[r2SCAN+rVV10 and r2SCAN] Ba3Mg2Cu2Sb4 (P-3m1): dominant Raman mode frequency = 69 cm^-1, Raman peak area percent (strongest line) = 22, scattering efficiency of the strongest Raman line = 650 ×10⁻⁹ per cm per sr, Raman scattering efficiency integrated over the whole spectrum = 3000 ×10⁻⁹ per cm per sr, average electronic contribution to the dielectric constant = 10.97